La₂FeAlO₆ [I4/m], biaxially strained by +1.5% in the (001) plane by r²SCAN (remark: not the ground state; doubtful: two programs disagree under PBEsol) -> computed band gap 1.43 eV